First-principles data

According to DFT-HSE06, an antimony dopant on a nitrogen site (Sb_N) in β-Si3N4 (charge +1, spin 1/2, on the N site with 3 Si at a mean 1.74 Å, about Cs symmetry, nucleus: Sb with 3 Si at 2.41 to 2.61 Å and 2 N at 2.69 Å, part of the defect and with the most spin) (remark: this charge is never the stable one; the isotropic part lacks core polarization) has an isotropic HFCC a_iso of antimony-121 of 0.97 MHz and an axial hyperfine parameter b of ¹²¹Sb (A∥ = A_iso + 2b) of 366 MHz.
According to DD-PBE0 on HSE06 geometries, the nitrogen–antimony complex (N_i–Sb_Si) in Si-I (charge +1, spin 1/2, about Cs symmetry, nucleus: Sb with 4 Si at 2.57 to 2.67 Å, part of the defect, 3.32 Å from the atom with the most spin) (remark: sensitive to the k-mesh; the isotropic part lacks core polarization) has an isotropic HFCC a_iso of antimony-121 of 713 MHz and an axial hyperfine parameter b of ¹²¹Sb (A∥ = A_iso + 2b) of -24.4 MHz.